Computed values

We ran PBEsol on Se substituting for S (site 2 of 3) in LiTi3S6 (P-3m1) (1 in 18) (remark: doubtful) and found that its DOS near E<sub>F</sub> (about ±0.4 eV) is 0.355 states/eV per atom.
We ran HSE06 on substitutional nitrogen on the oxygen site in Bi<sub>2</sub>O<sub>2</sub>Se (I4/mmm) (sublattice concentration 1/10) and found that its calculated widest band gap in the vicinity of the Fermi level is 1.164 eV, its calculated energy gap between occupied and unoccupied states is 0.000 eV, its net μ<sub>spin</sub> per cell is 1 μ_B and its largest local spin magnetic moment μ<sub>spin</sub> is 0.182 μ_B.
When the (11-20) surface plane of CaCu<sub>2</sub>ZrSn<sub>2</sub> (R3m) (film 4.5 angstroms in thickness) is calculated with PBE, the average nearest-neighbor distance ⟨d<sub>NN</sub>⟩ is 2.639 Å, the slab thickness between the outermost nuclei is 2.835 Å and the minimum distance between any two atoms is 2.527 Å.
We ran PBEsol on the (11-20) surface plane of PtCoOSe (R3m) (film 7.7 angstroms in thickness) and found that its surface energy per unit area is 0.61 J/m2.
We ran HSE06@PBE on the (001) surface plane of perovskite MgGeO<sub>3</sub> (film 7.4 angstroms in thickness) and found that its electron affinity χ is 4.53 eV.
We ran PBE on an isolated sheet of CrBr<sub>2</sub>Cl and found that its largest local spin magnetic moment μ<sub>spin</sub> is 2.724 μ_B.
When a neutral silver-on-cesium antisite defect in Cs<sub>2</sub>AgBiF<sub>6</sub> (Fm-3m) (periodic cell with 30 atoms) is calculated with r2SCAN, the mean outward NN displacement Δr around the defect is 0.010 Å and the largest atomic shift in the host crystal is 0.889 Å.
When the (11-20) surface of WMoN2 (P-6m2) (7.1 Å film) is calculated with r2SCAN+rVV10 (remark: doubtful: it includes the strain energy of another functional's geometry), the surface energy per unit area is 2.40 J/m2.
When PdPtS2 (Pmm2) is calculated with PBEsol, the lowest zone-center optical phonon frequency (negative if imaginary) is 38.31 cm⁻¹.
We ran r2SCAN on the (010) surface plane of TiO<sub>2</sub> (Pnma) (film 7.5 angstroms in thickness) and found that its ionisation energy is 8.07 eV. Experimentally, TiO2 (phase not stated) has an ionisation energy of 7.3 eV.
When GeBiSbSe<sub>4</sub> (R3m) is calculated with r2SCAN, the calculated widest band gap in the vicinity of the Fermi level is 0.341 eV and the calculated energy gap between occupied and unoccupied states is 0.341 eV.
When Sn<sub>3</sub>Si (P-4m2) is calculated with WC, the K<sub>0</sub> is 49 GPa.